Simulation summary

compound & system & method & remark & Mo 3d5/2 XPS peak position on a Fermi-referenced binding-energy scale calibrated with one measured line [eV] & ΔBE(Mo 3d5/2) vs. the substrate peak [eV] \\
\hline
Mo(110), with half a layer of O in threefold hollows (2×1) & surface Mo atom (bonded to O and 10 Mo, and to N of the adsorbate; 0.9 Å below the adsorbate-free surface's top heavy atom; one of 2 alike) beside intact adsorbed Hf(NMe2)4, coverage 0.89 per nm² & PBEsol ΔSCF on r²SCAN+rVV10 geometries & its lab check passed, but had no case like this; partly dissociated, with a bond stretched by over 18%; at best metastable, as a reacted form is lower & 228.06 & 0.16 \\